DFT results

With DFT (r2SCAN), we obtain for Al3 O7 P1 (space group C2) a shear modulus of 47 GPa and a Young's modulus of 113 GPa.
Calculations on Ba1 Hf1 K1 O6 W1 (space group F-43m) with DFT (r2SCAN) yield a shear modulus of 113 GPa and a Young's modulus of 283 GPa.
With DFT (r2SCAN), we obtain for Cu1 Ga3 P2 S2 (space group P-4m2) a shear modulus of 47 GPa and a Young's modulus of 119 GPa.
With DFT (r2SCAN), we obtain for Ta35WN18 (space group Cm) a shear modulus of 157 GPa and a Young's modulus of 402 GPa.
With r2SCAN+rVV10, we obtain for Ca1 Cl4 Mg1 (space group I4_1/a) a shear modulus of 10 GPa and a Young's modulus of 29 GPa.
Calculations on Li3Ti5Ir3Pt2Sn5 (space group I-4m2) with r2SCAN+rVV10 yield a shear modulus of 73 GPa and a Young's modulus of 190 GPa.
Calculations on Al3 C3 Dy1 (space group Pbca) with r2SCAN+rVV10 yield a shear modulus of 149 GPa and a Young's modulus of 346 GPa.
Calculations on Ta32GaSe7 (space group P4mm) with r2SCAN+rVV10 yield a shear modulus of 66 GPa and a Young's modulus of 164 GPa.
With DFT (LDA), we obtain for In1 Ni2 Sb1 Zr2 (space group P-4m2) a shear modulus of 80 GPa and a Young's modulus of 203 GPa.
Calculations on Cs3Al11O18 (space group P-3m1) with DFT (r2SCAN) yield a shear modulus of 51 GPa and a Young's modulus of 132 GPa.
Calculations on Be2PN3 (space group Cmc21) with DFT (r2SCAN) yield a shear modulus of 195 GPa and a Young's modulus of 456 GPa.
Calculations on Li3Y5Te8 (space group R-3m) with r2SCAN+rVV10 yield a shear modulus of 28 GPa and a Young's modulus of 71 GPa.